First-principles data

Within DFT (r2SCAN), an O atom (neighbours Ga at 1.80 Å (which has 4 O), Zn at 2.06 Å (4 O), In at 2.17 Å (6 O)) in reduced-density amorphous InGaZnO₄ (ρ = 5.53 g cm⁻³) (defect-free quenched configuration #1) (remark: not checked against measurements; a learned potential made the glass) is found to have a ΔEB(O 1s, initial state) with respect to the pristine-film O average of -0.13 eV.

An O atom (bonded to 2 In and 2 Zn; to 1 In and 2 Zn without the defect; 2.80 Å from the defect) at interstitial H (charge -1; as H on metal; nearest metals In at 1.8 Å, Zn at 2.2 Å, Zn at 2.5 Å, Zn at 3.2 Å and In at 3.3 Å) in amorphous InGaZnO_x (In/Ga/Zn molar ratio 5/1/6) was studied in DFT (r2SCAN) (remark: not checked against measurements; a learned potential made the glass; usually not the lowest form at this charge; without the cell's charged background, about 0.2 eV higher per unit of positive charge; with the core hole its sign may differ), where its ΔEB(O 1s, initial state) with respect to the pristine-film O average equals 0.15 eV and its initial-state contribution to the O 1s binding energy shift, referenced to the same atom with no defect present equals 0.33 eV.

Within DFT (r2SCAN), an O atom (neighbours Ga at 1.82 Å (which has 4 O), In at 2.13 Å (6 O), In at 2.31 Å (5 O); 2.36 Å from the defect) at an O vacancy (charge 0; the missing O was bonded to 2 Ga and 1 Zn; nearest metals Ga at 1.4 Å, Ga at 1.5 Å, Zn at 2.1 Å, Ga at 2.8 Å and Ga at 3.7 Å) in amorphous InGaZnO_x (In/Ga/Zn molar ratio 2/1/1) (remark: not checked against measurements; a learned potential made the glass; with the core hole its sign may differ) is found to have a ΔEB(O 1s, initial state) with respect to the pristine-film O average of 0.18 eV and an initial-state contribution to the O 1s binding energy shift, referenced to the same atom with no defect present of 0.50 eV.

Within DFT (r2SCAN), an O atom (bonded to 2 In and 2 Zn; 2.80 Å from the defect) at an O vacancy (charge +2; the missing O was bonded to 2 In, 1 Ga and 1 Zn; nearest metals Ga at 2.0 Å, In at 2.1 Å, In at 2.5 Å, Zn at 2.6 Å and Zn at 3.2 Å) in amorphous InGaZnO_x (In/Ga/Zn molar ratio 4/2/3) (remark: not checked against measurements; a learned potential made the glass; without the cell's charged background, about 0.2 eV higher per unit of positive charge; with the core hole its sign may differ) is found to have a ΔEB(O 1s, initial state) with respect to the pristine-film O average of 0.31 eV and an initial-state contribution to the O 1s binding energy shift, referenced to the same atom with no defect present of 0.24 eV.

An O atom (bonded to 1 In and 3 Zn; 3.58 Å from the defect) at an O vacancy holding one H (charge -1; as H on metal; the missing O was bonded to 3 In and 1 Zn; nearest metals In at 1.7 Å, Zn at 2.0 Å, Zn at 2.2 Å, Zn at 2.7 Å and Zn at 3.0 Å) in amorphous ternary oxide containing indium and zinc in a mole ratio of 1 to 3 was studied in DFT (r2SCAN) (remark: not checked against measurements; a learned potential made the glass; it may ionize in a larger cell; metals trap two of the electrons, and in HSE06 such forms are almost never as stable as charge +1; without the cell's charged background, about 0.2 eV higher per unit of positive charge; with the core hole its sign may differ), where its ΔEB(O 1s, initial state) with respect to the pristine-film O average equals -0.12 eV and its initial-state contribution to the O 1s binding energy shift, referenced to the same atom with no defect present equals -0.11 eV.

An O atom (bonded to 2 In, 1 Ga and 1 Zn; 3.94 Å from the defect) at interstitial H (charge +1; as a hydroxyl; nearest metals Ga at 2.3 Å, Ga at 2.5 Å, Ga at 2.6 Å, In at 2.7 Å and In at 3.5 Å) in amorphous In-Ga-Zn oxide (In:Ga:Zn = 2:2:1) was studied in DFT (r2SCAN) (remark: not checked against measurements; a learned potential made the glass; includes a lasting rearrangement of the glass; without the cell's charged background, about 0.2 eV higher per unit of positive charge; with the core hole its sign may differ), where its ΔEB(O 1s, initial state) with respect to the pristine-film O average equals 0.67 eV and its initial-state contribution to the O 1s binding energy shift, referenced to the same atom with no defect present equals 0.05 eV.

An O atom (bonded to 3 Ga; 3.17 Å from the defect) at an O vacancy (charge 0; the missing O was bonded to 4 Ga; nearest metals Ga at 1.5 Å, Ga at 1.8 Å, Ga at 2.3 Å, Ga at 2.3 Å and Ga at 3.4 Å) in amorphous Ga₂O₃ (a-Ga₂O₃) was studied in DFT (r2SCAN) (remark: not checked against measurements; a learned potential made the glass; with the core hole its sign may differ), where its ΔEB(O 1s, initial state) with respect to the pristine-film O average equals -0.16 eV and its initial-state contribution to the O 1s binding energy shift, referenced to the same atom with no defect present equals -0.06 eV.

Within DFT (r2SCAN), an O atom (bonded to 1 In, 1 Ga and 1 Zn; 3.24 Å from the defect) at an O vacancy holding one H (charge -1; as H on metal; the missing O was bonded to 2 In and 1 Zn; nearest metals Ga at 1.1 Å, Zn at 1.8 Å, Zn at 2.0 Å, In at 3.3 Å and Zn at 3.4 Å) in amorphous InGaZnO_x (In/Ga/Zn molar ratio 3/1/1) (remark: not checked against measurements; a learned potential made the glass; it may ionize in a larger cell; metals trap two of the electrons, and in HSE06 such forms are almost never as stable as charge +1; without the cell's charged background, about 0.2 eV higher per unit of positive charge; with the core hole its sign may differ) is found to have a ΔEB(O 1s, initial state) with respect to the pristine-film O average of -0.09 eV and an initial-state contribution to the O 1s binding energy shift, referenced to the same atom with no defect present of 0.01 eV.

Within DFT (r2SCAN), an O atom (bonded to 1 Ga and 2 Zn; 3.69 Å from the defect) at interstitial H (charge +1; as a hydroxyl; nearest metals Zn at 2.4 Å, In at 2.5 Å, In at 2.8 Å, In at 3.0 Å and In at 3.1 Å) in amorphous InGaZnO_x (In/Ga/Zn molar ratio 5/1/3) (remark: not checked against measurements; a learned potential made the glass; without the cell's charged background, about 0.2 eV higher per unit of positive charge; with the core hole its sign may differ) is found to have a ΔEB(O 1s, initial state) with respect to the pristine-film O average of -0.26 eV and an initial-state contribution to the O 1s binding energy shift, referenced to the same atom with no defect present of 0.37 eV.

An O atom (bonded to 1 In and 3 Ga; to 2 In and 2 Ga without the defect; 2.14 Å from the defect) at an O vacancy (charge +2; the missing O was bonded to 1 In and 2 Ga; nearest metals In at 1.8 Å, Ga at 1.9 Å, Ga at 2.2 Å, Ga at 3.5 Å and Zn at 3.7 Å) in amorphous InGaZnO_x (In/Ga/Zn molar ratio 1/2/1) was studied in DFT (r2SCAN) (remark: not checked against measurements; a learned potential made the glass; includes a lasting rearrangement of the glass; without the cell's charged background, about 0.2 eV higher per unit of positive charge; with the core hole its sign may differ), where its ΔEB(O 1s, initial state) with respect to the pristine-film O average equals 0.24 eV and its initial-state contribution to the O 1s binding energy shift, referenced to the same atom with no defect present equals 0.36 eV.

An O atom (bonded to 3 In and 1 Zn; 3.84 Å from the defect) at interstitial H (charge +1; as a hydroxyl; nearest metals Zn at 2.5 Å, Zn at 2.6 Å, In at 2.6 Å, In at 2.6 Å and Zn at 2.8 Å) in amorphous ternary oxide containing indium and zinc in a mole ratio of 1 to 2 was studied in DFT (r2SCAN) (remark: not checked against measurements; a learned potential made the glass; without the cell's charged background, about 0.2 eV higher per unit of positive charge; with the core hole its sign may differ), where its ΔEB(O 1s, initial state) with respect to the pristine-film O average equals 0.01 eV and its initial-state contribution to the O 1s binding energy shift, referenced to the same atom with no defect present equals 0.10 eV.

An O atom (bonded to 2 Ga and 2 Zn; 2.68 Å from the defect) at interstitial H (charge -1; as H on metal; nearest metals Zn at 1.6 Å, Zn at 1.8 Å, Ga at 2.8 Å, Ga at 2.9 Å and Ga at 3.1 Å) in amorphous Ga-Zn oxide (Ga:Zn = 1:2) was studied in DFT (r2SCAN) (remark: not checked against measurements; a learned potential made the glass; usually not the lowest form at this charge; without the cell's charged background, about 0.2 eV higher per unit of positive charge; with the core hole its sign may differ), where its ΔEB(O 1s, initial state) with respect to the pristine-film O average equals 0.03 eV and its initial-state contribution to the O 1s binding energy shift, referenced to the same atom with no defect present equals -0.23 eV.

Within DFT (r2SCAN), an O atom (neighbours Ga at 1.87 Å (which has 5 O), In at 2.09 Å (6 O), In at 2.19 Å (5 O)) in amorphous InGaZnO_x (In/Ga/Zn molar ratio 10/1/1) (defect-free quenched configuration #3) (remark: not checked against measurements; a learned potential made the glass) is found to have a ΔEB(O 1s, initial state) with respect to the pristine-film O average of 0.00 eV.

An O atom (bonded to 2 Ga and 1 Zn; 3.66 Å from the defect) at an O vacancy (charge 0; the missing O was bonded to 1 In, 1 Ga and 2 Zn; nearest metals Ga at 1.5 Å, Zn at 1.5 Å, Zn at 2.3 Å, In at 2.7 Å and Ga at 3.4 Å) in amorphous InGaZnO_x (In/Ga/Zn molar ratio 1/3/2) was studied in DFT (r2SCAN) (remark: not checked against measurements; a learned potential made the glass; with the core hole its sign may differ), where its ΔEB(O 1s, initial state) with respect to the pristine-film O average equals 0.05 eV and its initial-state contribution to the O 1s binding energy shift, referenced to the same atom with no defect present equals -0.17 eV.

An O atom (bonded to 3 In; 3.10 Å from the defect) (the higher in shift of 2 such) at an O vacancy holding one H (charge +1; as H on metal; the missing O was bonded to 3 In; nearest metals In at 2.1 Å, In at 2.3 Å, In at 3.1 Å, In at 3.7 Å and In at 3.9 Å) in amorphous In₂O₃ (a-In₂O₃) was studied in DFT (r2SCAN) (remark: not checked against measurements; a learned potential made the glass; includes a lasting rearrangement of the glass; without the cell's charged background, about 0.2 eV higher per unit of positive charge; with the core hole its sign may differ), where its ΔEB(O 1s, initial state) with respect to the pristine-film O average equals -0.08 eV and its initial-state contribution to the O 1s binding energy shift, referenced to the same atom with no defect present equals 0.02 eV.

An O atom (neighbours Ga at 1.89 Å (which has 5 O), Ga at 1.92 Å (5 O), In at 2.13 Å (5 O); 2.59 Å from the defect) at an O vacancy holding one H (charge +1; as H on metal; the missing O was bonded to 3 In and 1 Ga; nearest metals Ga at 2.1 Å, In at 2.2 Å, In at 2.3 Å, In at 2.6 Å and Zn at 3.6 Å) in amorphous InGaZnO_x (In/Ga/Zn molar ratio 3/2/1) was studied in DFT (r2SCAN) (remark: not checked against measurements; a learned potential made the glass; without the cell's charged background, about 0.2 eV higher per unit of positive charge; with the core hole its sign may differ), where its ΔEB(O 1s, initial state) with respect to the pristine-film O average equals -0.29 eV and its initial-state contribution to the O 1s binding energy shift, referenced to the same atom with no defect present equals 0.31 eV.

An O atom (bonded to 3 In and 1 Zn; 3.39 Å from the defect) at an O vacancy (charge 0; the missing O was bonded to 1 In, 1 Ga and 2 Zn; nearest metals Ga at 1.7 Å, Zn at 1.8 Å, Zn at 1.9 Å, In at 2.6 Å and Ga at 3.3 Å) in amorphous InGaZnO_x (In/Ga/Zn molar ratio 3/1/2) was studied in DFT (r2SCAN) (remark: not checked against measurements; a learned potential made the glass; with the core hole its sign may differ), where its ΔEB(O 1s, initial state) with respect to the pristine-film O average equals 0.27 eV and its initial-state contribution to the O 1s binding energy shift, referenced to the same atom with no defect present equals 0.04 eV.

Within DFT (r2SCAN), an O atom (bonded to 4 Ga; 3.04 Å from the defect) at an O vacancy holding one H (charge +1; as H on metal; the missing O was bonded to 3 Ga; nearest metals Ga at 2.0 Å, Ga at 2.4 Å, Ga at 2.5 Å, Ga at 3.1 Å and Zn at 3.5 Å) in amorphous Ga-Zn oxide (Ga:Zn = 5:1) (remark: not checked against measurements; a learned potential made the glass; without the cell's charged background, about 0.2 eV higher per unit of positive charge; with the core hole its sign may differ) is found to have a ΔEB(O 1s, initial state) with respect to the pristine-film O average of -0.13 eV and an initial-state contribution to the O 1s binding energy shift, referenced to the same atom with no defect present of -0.01 eV.

An O atom (bonded to 3 In and 1 Zn; 2.98 Å from the defect) at interstitial H (charge +1; as a hydroxyl; nearest metals Zn at 2.4 Å, Zn at 2.5 Å, In at 2.8 Å, Ga at 3.0 Å and In at 3.1 Å) in amorphous InGaZnO_x (In/Ga/Zn molar ratio 2/1/2) was studied in DFT (r2SCAN) (remark: not checked against measurements; a learned potential made the glass; without the cell's charged background, about 0.2 eV higher per unit of positive charge; with the core hole its sign may differ), where its ΔEB(O 1s, initial state) with respect to the pristine-film O average equals -0.07 eV and its initial-state contribution to the O 1s binding energy shift, referenced to the same atom with no defect present equals 0.09 eV.

An O atom (bonded to 2 In and 2 Zn; 3.20 Å from the defect) at an O vacancy holding one H (charge -1; as H on metal; the missing O was bonded to 3 In and 1 Zn; nearest metals In at 1.7 Å, In at 2.3 Å, In at 2.5 Å, In at 2.5 Å and Zn at 3.5 Å) in amorphous ternary oxide containing indium and zinc in a mole ratio of 1 to 1 was studied in DFT (r2SCAN) (remark: not checked against measurements; a learned potential made the glass; it may ionize in a larger cell; metals trap two of the electrons, and in HSE06 such forms are almost never as stable as charge +1; without the cell's charged background, about 0.2 eV higher per unit of positive charge; with the core hole its sign may differ), where its ΔEB(O 1s, initial state) with respect to the pristine-film O average equals -0.22 eV and its initial-state contribution to the O 1s binding energy shift, referenced to the same atom with no defect present equals -0.23 eV.

An O atom (bonded to 2 In and 1 Ga; 3.95 Å from the defect) at an O vacancy holding one H (charge -1; as H on metal; the missing O was bonded to 1 In and 2 Ga; nearest metals Ga at 1.9 Å, Ga at 2.0 Å, In at 2.2 Å, In at 3.1 Å and Ga at 3.2 Å) in amorphous ternary oxide containing indium and gallium in a mole ratio of 1 to 1 was studied in DFT (r2SCAN) (remark: not checked against measurements; a learned potential made the glass; it may ionize in a larger cell; metals trap two of the electrons, and in HSE06 such forms are almost never as stable as charge +1; without the cell's charged background, about 0.2 eV higher per unit of positive charge; with the core hole its sign may differ), where its ΔEB(O 1s, initial state) with respect to the pristine-film O average equals -0.21 eV and its initial-state contribution to the O 1s binding energy shift, referenced to the same atom with no defect present equals 0.01 eV.

Within DFT (r2SCAN), an O atom (bonded to 4 In; to 3 In without the defect; 2.47 Å from the defect) at an O vacancy (charge +2; the missing O was bonded to 2 In and 1 Ga; nearest metals In at 2.1 Å, In at 2.2 Å, Ga at 2.2 Å, In at 3.2 Å and In at 3.9 Å) in amorphous InGaZnO_x (In/Ga/Zn molar ratio 4/1/1) (remark: not checked against measurements; a learned potential made the glass; without the cell's charged background, about 0.2 eV higher per unit of positive charge; with the core hole its sign may differ) is found to have a ΔEB(O 1s, initial state) with respect to the pristine-film O average of 0.45 eV and an initial-state contribution to the O 1s binding energy shift, referenced to the same atom with no defect present of 0.58 eV.

An O atom (bonded to 1 In and 3 Zn; 3.33 Å from the defect) at an O vacancy (charge 0; the missing O was bonded to 1 In, 1 Ga and 2 Zn; nearest metals Zn at 1.6 Å, Zn at 1.7 Å, In at 2.1 Å, Ga at 2.9 Å and Ga at 3.7 Å) in amorphous InGaZnO_x (In/Ga/Zn molar ratio 1/1/2) was studied in DFT (r2SCAN) (remark: not checked against measurements; a learned potential made the glass; includes a lasting rearrangement of the glass; with the core hole its sign may differ), where its ΔEB(O 1s, initial state) with respect to the pristine-film O average equals 0.18 eV and its initial-state contribution to the O 1s binding energy shift, referenced to the same atom with no defect present equals -0.19 eV.

An O atom (bonded to 1 In and 2 Ga; 2.65 Å from the defect) at an O vacancy holding two H (charge 0; as two H on metals; the missing O was bonded to 1 In and 2 Ga; nearest metals Ga at 1.8 Å, In at 2.1 Å, Ga at 2.5 Å, Zn at 3.3 Å and Ga at 3.4 Å) in amorphous In-Ga-Zn oxide (In:Ga:Zn = 2:3:1) was studied in DFT (r2SCAN) (remark: not checked against measurements; a learned potential made the glass; with the core hole its sign may differ), where its ΔEB(O 1s, initial state) with respect to the pristine-film O average equals 0.10 eV and its initial-state contribution to the O 1s binding energy shift, referenced to the same atom with no defect present equals -0.04 eV.